With r²SCAN, we obtain for Cs2TlInCl4 (P2/m) a mean electron effective mass of 0.51 electron masses.
With GLLB-SC, we obtain for Cd2Mg2STeSe2 (Amm2) a mean electron effective mass of 0.19 electron masses.